| Formula | Symmetry | System | Functional | Remark | E_surf [J/m^2] |
|---|---|---|---|---|---|
| ScAlN2 | Cm | (010) surface, 15.2 Å film | DFT-PBEsol | doubtful: it includes the strain energy of another functional's geometry | 1.87 |
| zinc-blende gallium nitride | F-43m | (110) surface, t_film = 11.1 Å | PET-OMat-S (machine-learned potential) | - | 1.74 |
| tetra-auricupride (AuCu) | - | (110) surface, t_film = 16.0 Å | DFT-PBE | doubtful: it includes the strain energy of another functional's geometry | 1.30 |
| MgAl2N2 | R-3m | (11-20) surface, t_film = 4.5 Å | DFT-PBE | - | 1.79 |
| Ni3Fe | I4/mmm | (100) surface, t_film = 5.3 Å | PET-OMat-S (machine-learned potential) | - | 2.47 |
| CsK4 | C2/m | (010) surface, t_film = 14.7 Å | WC | - | 0.19 |
| rock-salt calcium selenide | - | (001) surface, t_film = 14.7 Å | SevenNet-0 (machine-learned potential) | - | 0.32 |
| Zn6TeS2Se3 | C2 | (100) surface, t_film = 6.0 Å | RPBE | doubtful: it includes the strain energy of another functional's geometry | 0.35 |